Calculated properties

Task: estimate the r2SCAN+rVV10 result for K2PtF6 (potassium platinum fluoride) in P42/m.
Answer: magnetization M 0.00 μ_B/atom

Q: What does DFT-r2SCAN give for a (1 0 0) slab of Ac in Fm-3m?
A: The surface energy per unit area is 0.63 J m-2.

Q: What does LDA give for TiN on nitride planes Al·Al·Al·Al·Al·Al·Al on GaN at +0% strain, In in channel plane 6 (remark: planes in order from the GaN)?
A: The 2DEG sheet density is 9.08 10¹²/cm², the mean height of the potential barrier is 2.06 eV, the minimum rumpling of a nitride plane is 0.55 angstrom, the depth of the confined electron gas is 11.9 angstrom and the intersubband spacing is 0.759 eV.

Task: estimate the GW (G₀W₀@r2SCAN) result for CsLiCdS2 (cesium lithium cadmium sulfide) in I-4m2.
Answer: theoretical electronic band gap 3.89 eV